DFT results

## In4TeSeS2 [P3m1, no. 156]
r²SCAN+D3(BJ) results
remark: doubtful: it includes the strain energy of another functional's geometry
enthalpy of formation: -0.63 eV/atom

## alpha-quartz silicon dioxide, uniaxially strained by +2% along [1-100]
rigid-ion Morse (force field) results
softest optical mode frequency at q = 0 (negative if unstable): 154.7 cm^-1

## Li6CSe [P-6m2, no. 187]
PET-MAD-S 1.6 (machine-learned potential) results
elastic stiffness coefficient c44: 15.68 GPa

## ordered Ga0.875Al0.125Sb [P-4m2, no. 115]
PBEsol results
remark: without LO-TO splitting
top zone-centre optical mode: 330 cm^-1

## Cu2Ni3Co2 [Cm, no. 8], uniaxially strained by +1.6% along [001]
r2SCAN results
net magnetization: 0.79 Bohr magnetons per atom

## GaS, sheet, -0.5% uniaxial strain in its plane, at right angles to a shortest lattice vector
PW91 results
calculated smallest direct gap: 2.444 eV

## BiIn3Pd8 [P-6m2, no. 187]
LAK results
atomic volume: 18.6 Å³/atom

## WMoS4, sheet, -1% biaxial strain in its plane
PBE results
softest optical mode frequency at q = 0 (negative if unstable): 144.5 cm^-1